DFT results

compound, symmetry, case, theory, remark, integrated spin magnetization in the atom's Voronoi volume [electrons]
monoclinic HfO2, P21/c, "Zr on Hf's site next to interstitial Cu, charge 0, spin 1/2, about C1 symmetry, nucleus: Hf with 7 O at 2.04 to 2.28 Å, 3.45 Å from the atom with the most spin", DD-PBE0 on HSE06 geometries, this charge is never the stable one, 0.017